amorphous Ta2O5, one Kr atom, at one cell's bottleneck, in a ring of 8 Ta and 8 O atoms, centred 1.63 Å from the nearest atom of the undisturbed glass, closest contact Kr to O 2.58 Å, at the transition state
functional: r2SCAN+rVV10
remark: a learned potential made the glass; bonds of the glass change
Bader charge of Kr: 0.05 e
largest displacement of an atom of the glass: 1.49 Å
strain energy of the glass: 2.25 eV